{"formula": "Al2ZnSeS3", "sg": "P1", "xc": "r2SCAN meta-GGA", "hole effective mass mh* at 8° to the [110] axis [mₑ]": 0.67, "effective hole mass along a direction tilted 17° from the normal to the a–b plane [mₑ]": 2.2, "hole effective mass mh* at 15° to the [1−10] axis [mₑ]": 8.7}
{"formula": "ZnHg2PbF8", "sg": "P2/m", "xc": "r2SCAN meta-GGA", "hole effective mass along a [mₑ]": 1.5, "effective hole mass along the crystallographic c axis [mₑ]": 32}
{"formula": "Ca2RuO4 (dicalcium ruthenate)", "sg": "Pbca", "xc": "r2SCAN meta-GGA", "hole effective mass along the b axis [mₑ]": 1.7, "hole effective mass along a [mₑ]": 2.3}
{"formula": "Ca5N2S2", "sg": "C2/m", "xc": "r2SCAN meta-GGA", "hole effective mass along the b axis [mₑ]": 1.5, "hole effective mass mh* at 27° to the [101] axis [mₑ]": 1.9, "hole effective mass mh* at 8° to the [10−1] axis [mₑ]": 4.7}
{"formula": "Cs2PuCl6 (dicesium hexachloroplutonate)", "sg": "P-3m1", "xc": "r²SCAN+rVV10", "in-plane (ab) hole effective mass [mₑ]": 3.2, "effective hole mass along the crystallographic c axis [mₑ]": 14}
{"formula": "MoBrCl3", "sg": "P-1", "xc": "r²SCAN+U+rVV10", "hole effective mass mh* at 12° to the [111] axis [mₑ]": 2.9, "hole effective mass mh* at 4° to the [11−1] axis [mₑ]": 7.3, "hole effective mass mh* at 9° to the [1−10] axis [mₑ]": 39}
{"formula": "Al2CaSiO6", "sg": "C2/c", "xc": "r2SCAN meta-GGA", "effective hole mass along a direction 16° from the a axis [mₑ]": 2.1, "hole effective mass along the b axis [mₑ]": 4.5, "effective hole mass along a direction tilted 16° from the normal to the a–b plane [mₑ]": 6.3}
{"formula": "Al(OH)2Br·2H2O", "sg": "C2/c", "xc": "r²SCAN+rVV10", "m* of holes at 6° from the normal to (100) [mₑ]": 12, "hole effective mass along the b axis [mₑ]": 14, "mh at 6° to [001] [mₑ]": 25}